DFT results

scandium substituted for aluminum at the symmetrical Σ11 (113)[1-10] tilt boundary in Al3Sc with the L1_2 structure, substituting on the most open Al site, one antisite atom per 1.11 nm²
functional: r2SCAN
remark: not checked against measurements
E_seg relative to a substitutional site in bulk Al3Sc (negative if bound): -0.50 eV